First-principles data

| compound | symmetry | method | energy of formation [eV per atom] |
|---|---|---|---|
| Cu2MgS2 | P-3m1 | r²SCAN+rVV10 | -0.8 |
| Zr3O4TeS | I4mm | r²SCAN+rVV10 | -3.0 |